DFT results

Formula  Symmetry  Case  Theory  Remark  Result  expt.
Ca5In2  C2/c  Hg substituting for In, 1 in 8  DFT (r2SCAN)  -  b-axis length 16.15 Å; cell length c 7.216 Å; average distance from the impurity site to the 10 nearest atoms 3.431 Å; volume change per atom -0.461 %  -
Ta₂Ti₅WMo₄  I4/mmm, No. 139  -  EAM (force field)  -  volume per atom 16.7 A^3/atom  -
V3CrMn  Cmcm  -  DFT-PBEsol  -  lowest zone-center optical phonon frequency (negative if imaginary) 130.6 cm^-1  -
TiCr3Te8  R-3m  sheet, 1 layer  hybrid DFT (HSE06)  doubtful: this k-mesh is coarse for a metal  electron work function 5.54 eV  -
PtBiSe(001) surface  P2₁3, No. 198  6.4 Å film  hybrid DFT (HSE06)  -  calculated lowest direct band-gap energy E_dir 0.803 eV  -
K2AgAuZrS4  C222  -  DFT-PBEsol  doubtful  hole effective mass (harmonic mean over directions) 0.765 m_e  -
Ti₃TaNb₂Ru₆(101̄0) surface  P3̄m1, No. 164  3.8 Å film  hybrid DFT (HSE06)  doubtful  density of states within about 0.2 eV of the Fermi energy 0.662 states/eV per atom  -
La₆Ru₂Zn  C2/m, No. 12  -  WC  -  density of states within about 0.4 eV of the Fermi energy 1.010 states/eV per atom  -
PoSe₃  Im3̄m, No. 229  In substitutional on Po (In(Po)), 1 in 16  PET-MAD-S 1.6 (machine-learned potential)  -  ΔE_sub -2.10 eV  -
Ba₄GaO(100) surface  Pmn2₁, No. 31  10.6 Å film  hybrid DFT (HSE06)  -  calculated E_gap 0.00 eV  -
Mn₃Co₅Ni₂  P4/mmm, No. 123  -  hybrid DFT (HSE06)  not the ground state  density of states within about 0.4 eV of the Fermi energy 0.321 states/eV per atom; spin polarisation near the Fermi level -38.12 %; largest atomic spin magnetic moment 3.829 Bohr magnetons  -
L12 TiRh₃  -  Sr substitutional on Rh (Sr(Rh)), 1 in 24  PET-MAD-S 1.6 (machine-learned potential)  -  ΔE_sub 3.33 eV  -
NiO  R-3m  -  MGGAC  -  largest atomic spin magnetic moment 1.615 Bohr magnetons  ordered moment 1.8 μB (NaCl type, rhombohedrally distorted, for Ni)
Mg₂CuPt₁₁Ga₂  Cm, No. 8  far pair  DFT (r2SCAN)  -  density of states within about 0.4 eV of the Fermi energy 0.618 states/eV per atom; pair association energy (negative favors association) -0.267 eV  -
MgGe₂SnSe₄  Cmmm, No. 65  -  hybrid DFT (HSE06)  -  calculated E_gap 0.44 eV  -
Ba₄As  R3̄m, No. 166  Rb substitutional on Ba (Rb(Ba)) (12-fold site), 1 in 28  hybrid DFT (HSE06)  -  ΔE_sub 0.03 eV  -
Rh₅Cu(110) surface  C2/m, No. 12  13.6 Å film  DFT-PBEsol  -  calculated E_gap 0.00 eV  -
copper aluminum selenide  P4₂/m, No. 84  neutral Al antisite on the Se site (Al(Se)), 32-atom cell  r2SCAN+D3(BJ)-ATM  -  total spin magnetic moment of the cell 1 Bohr magnetons; largest atomic spin magnetic moment 0.087 Bohr magnetons  -
Cs₂MnF₂Cl₄(100) surface  I4/mmm, No. 139  6.9 Å film  r2SCAN+rVV10  doubtful: it includes the strain energy of another functional's geometry  E_surf 0.16 J/m^2  -
CsCl-type PdIn  -  Al substitutional on Pd (Al(Pd)), 1 in 16  r2SCAN+SOC  doubtful  ΔE_sub 1.89 eV  -
Zr₂TiSnTe₈  P2/m, No. 10  nanosheet, 1 layer  HISS  doubtful  electron work function 5.47 eV  -
Sc4CoNi3  P4/mmm  Al substituting for Ni (site 2 of 2), 1 in 12  SevenNet-l3i5 (machine-learned potential)  -  ΔE_sub 0.29 eV  -
ZrSSe(010) surface  Pnma, No. 62  7.7 Å film  hybrid DFT (HSE06)  -  ionization potential (IP) 6.07 eV  -
Pd3Au8  C2/m  (001) surface, 9.9 Å film  DFT (r2SCAN)  -  mean distance to the closest neighbouring atom 2.793 Å; z_max − z_min of the slab's atomic positions 8.856 Å; minimum nearest-neighbour distance 2.775 Å  -
rhombohedral germanium(II) telluride  -  Ru substitutional on Ge (Ru(Ge)), 1 in 16  hybrid DFT (HSE06)  -  calculated maximum bandgap in the neighbourhood of the Fermi energy 0.584 eV; calculated energy of the lowest unoccupied state relative to the highest occupied state 0.584 eV  undoped GeTe (R3m): optical gap 0.8 eV (crystalline, approximate absorption edge, probably Burstein-shifted above the true gap)
americium trichloride(0001) surface  P6₃/m, No. 176  8.2 Å film  hybrid DFT (HSE06)  -  net magnetic moment μ 1.50 Bohr magnetons per atom  -
natisite-type Na₂TiGeO₅  -  Ga substitutional on Ge (Ga(Ge)), 1 in 4  r2SCAN+D3(BJ)-ATM  -  total spin magnetic moment of the cell 1 Bohr magnetons; largest atomic spin magnetic moment 0.113 Bohr magnetons  -
fluorite-type cobalt disilicide  -  -  OFR2  -  density of states within about 0.4 eV of the Fermi energy 0.372 states/eV per atom  -
CoPt2Ni3  P-3m1  -  SevenNet-0 (machine-learned potential)  -  elastic stiffness constant C44 52.33 GPa; νH 0.378; longitudinal sound speed in the polycrystalline material 5.061 km s⁻¹; polycrystalline transverse sound velocity 2.242 km s⁻¹; Debye temperature from elastic wave velocities 323.1 K  -
CoPt5Ni4  P4/mmm  (110) surface, 7.6 Å film  DFT (r2SCAN)  -  calculated E_gap 0.00 eV  -
NbAu2  P6/mmm  (11-20) surface, 9.2 Å film  DFT-PBEsol  -  E_surf 2.04 J/m^2  -
ordered CsCl₀.₂₅I₀.₇₅  Cmmm, No. 65  Ba substitutional on Cs (Ba(Cs)) (next to 1 Cl and 5 I), 1 in 16  DFT (r2SCAN)  -  lattice parameter along the a axis 10.73 Å; b-axis length 15.21 Å; cell length c 5.300 Å; average distance from the impurity site to the 6 nearest atoms 3.455 Å; volume change per atom -1.506 %  -